Calculated properties

Within MACE-MPA-0 (machine-learned potential), YCo2BGe in I4mm is found to have a lowest ω_opt(Γ) (< 0 if imaginary) of 136.1 1/cm.